Simulation summary

* LiRh2Ti (P4/mmm), fixed TiRh2Zn cell: r²SCAN average distance from each atom to its closest neighbor 2.626 Å, average nearest-neighbor distance at the 14-coordinate Li site 2.800 Å